First-principles data

| compound | space group | method | result |
|---|---|---|---|
| monoclinic Ag2CdSnSe4 | Pc | r2SCAN | average volume per atom 28.1 Å³/atom |
| monoclinic BePd2S3 | C2/m | HSE06 | calculated VBM–CBM gap 1.58 eV |
| cubic In4ON3 | P-43m | r2SCAN+rVV10, from the optical spectrum | free-carrier plasma energy 3.38 eV |
| trigonal NaCa2N | P-3m1 | r2SCAN+rVV10 | B0 26 GPa |